Simulation summary

When BrCl4HfITl2 (#8) is calculated with PET-OMat-S (machine-learned potential) (remark: doubtful: it relaxed to a cell whose proportions differ from the given one's by over 8%), the transverse elastic wave velocity in the polycrystal is 0.596 km s⁻¹ and the Debye temperature (elastic) is 60.88 K.
We ran MACE-MPA-0 (machine-learned potential) on FeW3B4 (Pc) and found that its transverse elastic wave velocity in the polycrystal is 3.426 km s⁻¹ and its Debye temperature (elastic) is 527.6 K.
When GaOSc3 (#63) is calculated with GGA-PBEsol, the transverse elastic wave velocity in the polycrystal is 4.066 km s⁻¹ and the Debye temperature (elastic) is 529.2 K.
We ran PET-OMAD-S (machine-learned potential) on AsIn6N2PSb2 (#8) and found that its transverse elastic wave velocity in the polycrystal is 1.679 km s⁻¹ and its Debye temperature (elastic) is 193.1 K.